| crystal | symmetry | case | method | E_surf [J m⁻²] |
|---|---|---|---|---|
| Sn3PtTe8 | P-3m1 | (10-10) surface plane, film 11.1 angstroms in thickness | GGA-PBE | 0.29 |